Calculated properties

| Crystal | Space group | Case | Functional | Remark | Result |
|---|---|---|---|---|---|
| ScPtSi | Pnma | crystal structure from r2SCAN, cell edges b, a, c in order of increasing length | LAK | - | average Fermi velocity 5.52 ×10⁵ m/s |
| gaseous AsEt2 | - | name: diethylarsenic | ωB97M-V without VV10//ωB97X-D3(BJ) | not checked against measurements | isotropic static electronic polarizability 12.8 Å3 |
| Li2AgIn | F-43m | r2SCAN-optimized geometry | PBEsol + Boltzmann transport with a constant relaxation time | the same calculation in r2SCAN missed its lab check on Hall coefficients for a constant mean free path | 295 K ordinary Hall coeff. (low field, − for electrons, + for holes) 1.08 ×10⁻¹⁰ m³/C |
| elementary step BHN(C(CH3)(NCH3))(CH3)* → BN(C(CH3)(NCH3))(CH3)* + H* on the (111) surface of rhodium | - | - | harmonic transition-state theory on optB88-vdW//rev-vdW-DF2 | the same calculation in rev-vdW-DF2 missed its lab check on barriers | lg(k_fwd/s⁻¹) at 200 °C 12.8; lg(k_fwd/s⁻¹) at 300 °C 13.0; lg(k_fwd/s⁻¹) at 400 °C 13.1; log10 kb (s⁻¹ per site, unit coverages) at 300 °C 7.3 |
| IrAl | Pm-3m | Cl bound to the Al vacancy, Cl with 8 Ir and 6 Al neighbors | r²SCAN+rVV10 on rescaled r²SCAN geometries | not checked against measurements; the real crystal is probably full of vacancies, unlike this ideal one; the small cell strains the interstitial, raising its energy | interstitial Cl–vacancy binding energy without zero-point correction (positive = attractive) 4.15 eV; vacancy trap binding energy for the chlorine interstitial (attraction positive, r2SCAN ZPVE included) 4.19 eV |
| In-Ga-Zn oxide (amorphous, 2:1:3 metal atomic ratio) | - | O atom (of a hydroxyl; neighbours Zn at 1.98 Å (which has 4 O), Zn at 2.00 Å (4 O), Zn at 2.09 Å (4 O); H at 1.022 Å; 1.02 Å from the defect) at interstitial H (charge +1; as a hydroxyl; nearest metals Zn at 2.3 Å, Zn at 2.3 Å, Zn at 2.7 Å, Zn at 2.7 Å and Ga at 2.8 Å) | r²SCAN | not checked against measurements; a learned potential made the glass; without the cell's charged background, about 0.2 eV higher per unit of positive charge; with the core hole its sign may differ | initial-state oxygen 1s core-electron binding energy minus its mean value in the film without defects 0.38 eV; initial-state ΔBE(O 1s) vs. the same atom without the defect 1.40 eV |
| H–Hg pair (neutral atoms, isolated) | - | for the lowest-energy unrestricted determinant found | scalar-relativistic r²SCAN | - | number of unpaired electrons (nα − nβ) at r = 0.07 Å 1; number of unpaired electrons (nα − nβ) at r = 0.1 Å 1; number of unpaired electrons (nα − nβ) at r = 0.125 Å 1; number of unpaired electrons (nα − nβ) at r = 0.15 Å 1; number of unpaired electrons (nα − nβ) at r = 0.2 Å 1; number of unpaired electrons (nα − nβ) at r = 0.25 Å 1 |
| O-precovered Mo(110) (10.7 O per nm²) with adsorbed HCOO | - | surface cell area 1.12 nm² | rev-vdW-DF2 | the layer has a lower arrangement that the search missed | sum of net atomic Bader charges over the adsorbate -0.62 e; adsorption-induced work function change -0.29 eV; ω_max of the adsorbate (harmonic) 3011 cm^-1 |
| Al | Fm-3m | under (111)[11-2] shear, all other stress components relaxed | RPBE | not checked against measurements; in r2SCAN an instability sets in before the peak | engineering shear strain γm corresponding to the stress maximum 19.6 % |
| short-circuited Pt(111)/Hf0.5Zr0.5O2(001)/Pt(111) capacitor with a polar Pca2_1 film | - | 8 cation layers, ordered cation arrangement, fcc platinum pseudomorphic to the film, single ferroelectric domain, abrupt junctions, P relative to centrosymmetric cubic fluorite | RPBE on r²SCAN+rVV10 geometries | the same calculation in HSE06 missed its lab check; the electrode is strained by up to 5.7%; an electrode reconstructed | electron Schottky barrier height with polarization pointing away from the interface 2.51 eV; n-type SBH (polarization into the interface) 2.64 eV; hole Schottky barrier height with polarization pointing away from the interface 1.63 eV; depth of the valence-band maximum below the electrode Fermi level (P toward the interface) 1.50 eV |
| Al(CH3)F2(ads) → Al(CH3)F(ads) + F(ads) on the W(110) surface | - | - | RPBE//rev-vdW-DF2 | this method puts whole depositions too far uphill | energy change of the surface reaction, each species adsorbed on its own 0.52 eV |
| [Ga(HO2)(OH)(H2O)4]+ in aqueous media | - | octahedral, singlet, ligand bound by 1 O, protonated at O; ligand, in any protonation state: peroxide | B3LYP-D4/C-PCM with no outer waters | - | highest ν_harm 3818 cm^-1 |